DFT results

Formula, Symmetry, System, Method, Remark, ΔE_sub [eV]
trigonal Pd₂AuSn₂, No. 156, "indium replacing tin (6-fold site), 1 out of 12", PBE, doubtful: it includes the strain energy of another functional's geometry, -0.1